Calculated properties

* LiTaRuSn (F-43m): PET-MAD-S 1.6+D3(BJ) (machine-learned potential) formation energy -0.4 eV per atom
* TiMoC (R$\bar{3}$m): rev-vdW-DF2 average volume per atom 13 Å3/atom
* V$_2$Pt$_3$Zn (P4/mmm): r²SCAN-L calculated VBM–CBM gap 0.0 eV
* W$_2$TaMo$_3$ (P2/m): r2SCAN λ 0.241, electron mean free path at 300 K 20.20 nm
* ZrPtPb (F-43m): LDA (remark: without LO-TO splitting) highest optical phonon frequency at Γ 181 1/cm
* Li$_2$InGaSe$_4$ (I$\bar{4}$): HSE06 calculated VBM–CBM gap 2.8 eV
* ordered SnS$_{0.5}$Se$_{0.5}$ (C2/m): r2SCAN (remark: doubtful: the cells may differ in a second way, such as a distortion that only some of them made, so their differences needn't come from the stated change) calculated VBM–CBM gap 0.0 eV
* Zr2VFe3 (R-3m), at 8 GPa: r2SCAN (remark: doubtful) change in cell volume -5.768 %
* KCoO$_2$ (P4/nmm), +2% biaxial strain parallel to (001), zero out-of-plane strain: r2SCAN (remark: not the ground state) minimum optical phonon frequency ω$_{min}$ at the Γ point (imaginary modes negative) 98.74 1/cm
* NbNi$_2$In (Fm$\bar{3}$m): PBEsol minimum optical phonon frequency ω$_{min}$ at the Γ point (imaginary modes negative) 129.2 1/cm
* ZrVMo (Imma): SCAN (remark: doubtful: it includes the strain energy of another functional's geometry) formation energy -0.1 eV per atom
* Cs2Ca2Br5Cl (Amm2): PBEsol average volume per atom 35 Å3/atom
* La$_3$InCu$_4$O$_8$ (R$\bar{3}$m): vdW-DF (remark: doubtful: it includes the strain energy of another functional's geometry) alloy formation enthalpy from the R$\bar{3}$m parent compounds LaCuO$_2$ and InCuO$_2$ 46.81 meV per atom
* LaScO$_3$ (P2$_1$/m): PBEsol static ε$_r$ 15; vs experiment: LaScO3 (Pnma): static permittivity 30 (298 K)
* Al4N3P (Pm), +1.5% biaxial strain in the (001) plane: HSE06 calculated lowest direct band-gap energy E$_{dir}$ 1.483 eV, strain-induced change in total energy 5.290 meV per atom, mean in-plane stress σ$_∥$ (positive = tensile) 4.483 GPa
* Hf$_2$TiSe$_4$Te$_2$ (P3m1), sheared by +4.5% between the [11$\bar{2}$0] and [0001] axes: rVV10 minimum optical phonon frequency ω$_{min}$ at the Γ point (imaginary modes negative) 13.35 1/cm